Calculated properties

## potassium sodium copper oxide (KNa2CuO2) [#107], (110)-oriented surface, terminated by a half-occupied layer of Na over KCuO2, from the bulk band edges
r²SCAN results
EA: -0.14 eV

## (010) Ba2GaSbS5 surface [#62], terminated by Ba over S, from the bulk band edges
HSE06 results
EA: 1.09 eV

## silver copper gallium selenide (AgCuGa2Se4) [#82], (101)-oriented surface, terminated by Se over Ga, Se and Ga, from the bulk band edges
HSE06 results
EA: 4.55 eV

## barium indium niobium oxide (Ba4InNbO8) [#65], (010)-oriented surface, terminated by O over Ba2O, from the bulk band edges
r²SCAN results
EA: 0.29 eV